Calculated properties

Q: What does r2SCAN+rVV10 give for the reaction Ru(dmbd)(CO)3 → Ru(dmbd)(CO)2* + CO* (Ru(dmbd)(CO)3 = tricarbonyl(2,3-dimethylbutadiene)ruthenium) at a full inhibitor layer of bis(dimethylamino)dimethylsilane (bound by SiMe2(NMe2)2 → SiC6H17N2* + ½ H2; 1.9 per nm²) on bare Ru(0001) (1.57 nm² cell) (remark: not checked against measurements; the inhibitors move aside, over an unknown barrier; the top may be a constrained point on the way into the layer)?
A: The transition-state energy relative to the separated reactants is 0.71 eV.